Simulation summary

Calculations on Re2WCa2O12 in #15 (temperature: 300) with Boltzmann equation in r2SCAN yield a κl,avg (300 K, phonon BTE, r2SCAN) of 1.31 W/m-K, a lowest directional κL at 300 K (r2SCAN, phonon BTE) of 1.19 W/m-K, a κL,max/κL,min at 300 K (r2SCAN, BTE) of 1.22, a r2SCAN average phonon linewidth-to-frequency ratio at 300 K of 3.5 % and a coherence fraction κC/(κP + κC) at 300 K from r2SCAN BTE calculations of 28.45 %.

With Boltzmann equation in r2SCAN+rVV10, we obtain for aluminium nitride in #216 (temperature: 300, grain: 20) a κl,avg (300 K, phonon BTE, r2SCAN) of 321.45 W/m-K, a lowest directional κL at 300 K (r2SCAN, phonon BTE) of 321.45 W/m-K, a κL,max/κL,min at 300 K (r2SCAN, BTE) of 1.00, an average frequency-normalised phonon linewidth at 300 K (Boltzmann transport, r2SCAN) of 0.17 %, a coherence fraction κC/(κP + κC) at 300 K from r2SCAN BTE calculations of 0.58 % and a direction-averaged lattice thermal conductivity κL for 20 nm grains at 300 K from dispersion-corrected r2SCAN of 40.1 W/m-K. Experiment gives AlN (P63mc) a thermal conductivity of 170 W/(m K) (manufacturer's data).